We ran DFT (r2SCAN) on the AlBO3(100) surface (Cc) and found that its specific surface energy is 0.99 J/m².

When the WBSe3(0001) surface (P3m1) is calculated with r2SCAN+rVV10, the specific surface energy is 0.17 J/m².

When the Co3Fe2W2Ti3NaAs6(01-18) surface (P3m1) (spin-restricted) is calculated with DFT (r2SCAN) (remark: may be polar), the specific surface energy is 1.70 J/m².

We ran DFT (r2SCAN) on the NbDy2LiO6(10-11) surface (R3) and found that its specific surface energy is 1.13 J/m².

We ran DFT (r2SCAN) on the (111) surface of Ca2La3GeAs2N (Cmcm) and found that its specific surface energy is 0.92 J/m².

We ran DFT (r2SCAN) on the (111) surface of Ag4AsPSe6 (Cm) and found that its specific surface energy is 0.21 J/m².

We ran r2SCAN+rVV10 on the Rb2BrCl5(100) surface (Pmn2_1) and found that its specific surface energy is 0.17 J/m².

We ran DFT (PBEsol) on the (031) surface of CaAu2 (Imma) and found that its specific surface energy is 0.90 J/m².

We ran r2SCAN+rVV10 on the VCu2Te2(10-14) surface (R-3m) and found that its specific surface energy is 0.85 J/m².

We ran r2SCAN+rVV10 on the LuS2(201) surface (P2_1/c) and found that its specific surface energy is 0.89 J/m².

When the GeSi15C16(001) surface (P-42m) is calculated with DFT (r2SCAN), the specific surface energy is 3.59 J/m².

When the Mo3ScKO8(0001) surface (P6_3mc) is calculated with r2SCAN+U, the specific surface energy is 0.25 J/m².

We ran DFT (r2SCAN) on the (010) surface of Co4Cr2O9 (Pbcn) and found that its specific surface energy is 2.05 J/m².

We ran DFT (r2SCAN) on the TaTiAuBaO6(210) surface (F-43m) and found that its specific surface energy is 0.72 J/m².

When the (201) surface of PbSe2 (Pa-3) is calculated with r2SCAN+rVV10, the specific surface energy is 0.35 J/m².

We ran DFT (r2SCAN) on the hexagonal Laves phase Be2W(11-20) surface and found that its specific surface energy is 3.47 J/m².

When the (103) surface of HgBeTe2 (I-42d) is calculated with DFT (r2SCAN), the specific surface energy is 0.37 J/m².

We ran r2SCAN+rVV10 on the Hg2GeSe4(201) surface (P-42m) and found that its specific surface energy is 0.41 J/m².

When the (100) facet of galenobismutite (Bi2PbS4) is calculated with DFT (r2SCAN), the specific surface energy is 0.22 J/m².

When the PdSr2(010) surface (Pnma) is calculated with DFT (r2SCAN), the specific surface energy is 0.46 J/m².

When the γ-WBi2O6(131) surface is calculated with DFT (r2SCAN) (remark: may be polar), the specific surface energy is 1.08 J/m².

When the Zn4B6O13(110) surface (I-43m) is calculated with DFT (PBEsol), the specific surface energy is 1.22 J/m².

We ran DFT (r2SCAN) on the AlYO3(001) surface (Pnma) and found that its specific surface energy is 1.81 J/m².

We ran DFT (r2SCAN) on the Ga4MgSe7(172) surface (Imm2) and found that its specific surface energy is 0.46 J/m².

We ran DFT (r2SCAN) on the InRh5Ca3(0001) surface (P-3m1) and found that its specific surface energy is 1.21 J/m².

We ran DFT (r2SCAN) on the (101) surface of Au2InAlTe4 (I-4) (remark: perhaps lowered by a distortion) and found that its specific surface energy is 0.20 J/m².

When the Bi2La4O3(112) surface (P4_2/nnm) is calculated with r2SCAN+rVV10, the specific surface energy is 0.82 J/m².

We ran DFT (PBEsol) on the Co2P(331) surface (Fm-3m) (spin-restricted) and found that its specific surface energy is 2.47 J/m².

When the HgAgPd2(301) surface (I4/mmm) is calculated with DFT (r2SCAN), the specific surface energy is 1.24 J/m².

When the Hf3C2N(001) surface (I4/mmm) is calculated with DFT (r2SCAN), the specific surface energy is 1.78 J/m².

We ran r2SCAN+rVV10 on the In4AsP3(230) surface (Pmn2_1) and found that its specific surface energy is 0.73 J/m².

We ran DFT (r2SCAN) on the AlCdSiAs3(10-11) surface (P3_1) (remark: may be polar) and found that its specific surface energy is 0.82 J/m².